Simulation summary

Calculations on a neutral S vacancy (site 3 of 3) in HgZn3S3Te (Cm) (32-atom cell, from the pure elements) with PBEsol+D3(BJ) (remark: doubtful: it includes the strain energy of another functional's geometry) yield a ΔEf of 3.65 eV.
With r²SCAN, we obtain for a (101)-oriented film of RhAuIn4 (about 7 Å thick ({111} on the underlying cubic axes), with Al for the outermost In) a computed energy gap of 0.00 eV.
With PET-OMat-S (machine-learned potential), we obtain for neutral V(W) (site 2 of 3) in trigonal Ti3W3Al2C4 (P3m1, #156) (48-atom cell, from the pure elements) a ΔEf of 0.14 eV.
With WC, we obtain for the (101) surface of bct Sn (I4/mmm) (15.4 Å film) an E_vac − EF of 4.05 eV. When Sn (phase not stated) is measured, the work function is 4.42 eV (polycrystal, less well substantiated, contact potential difference).
Calculations on Br substituting for S (site 1 of 2) in a sheet of ZrTiSnS6 (1 in 24) with HSE (remark: doubtful: it includes the strain energy of another functional's geometry) yield a substitution energy E_sub of -0.41 eV.
With r2SCAN+rVV10, we obtain for a 2D sheet of rhombohedral RhMn3Te8 (R-3m, #166) (1 layer) (remark: doubtful) an electron spin polarization in an energy window around EF of 47.58 %.
Calculations on tetragonal Zr2Co2Sn (100) (P4/mbm, #127) (10.6 Å film) with GGA-PBEsol yield a surface formation energy of 1.95 J/m².
Calculations on rhombohedral Y5N (11-20) (R-3m, #166) (6.9 Å film) with HSEsol (remark: doubtful: it includes the strain energy of another functional's geometry) yield a surface formation energy of 1.25 J/m².
With r²SCAN, we obtain for rhombohedral RhPt3 (11-20) (R-3m, #166) (5.5 Å film) a density of electronic states g(E) within roughly 0.2 eV on either side of the Fermi level of 1.684 states/eV per atom.
With r²SCAN, we obtain for Hg4AgPd4 (I4/mmm) a mean atomic volume of 17.9 Å³ per atom.
Calculations on monoclinic Sc2Zr3Ni2 (110) (C2/m, #12) (9.3 Å film) with r²SCAN yield an E_vac − EF of 3.65 eV.
With GGA-PBEsol, we obtain for In6Al3GaP2As8 (C2) a CBM effective mass of 0.04 m0.